{"formula": "MnFePtPd", "sg": "Cmmm", "case": "under biaxial strain of -1% in the (001) plane", "xc": "SevenNet-0 (machine-learned potential)", "remark": "doubtful: it relaxed to a cell whose proportions differ from the given one's by over 8%", "average volume per atom [A^3/atom]": 12.8}